Calculated properties

When hexagonal Ca2IN (#194) (at 0.5 GPa) is calculated with DFT (LDA), the computed direct gap Eg,dir is 2.391 eV. When ilmenite-type zinc metagermanate is calculated with evGW0@r2SCAN, the computed direct gap Eg,dir is 5.286 eV. When triclinic strontium indium fluoride (SrInF5) (#2) is calculated with hybrid DFT (HSE06), the computed direct gap Eg,dir is 5.720 eV. When monoclinic GeSSnTe (#8) is calculated with hybrid DFT (HSE06), the computed direct gap Eg,dir is 0.532 eV and the directionally averaged hole effective mass (harmonic mean) is 0.170 m₀.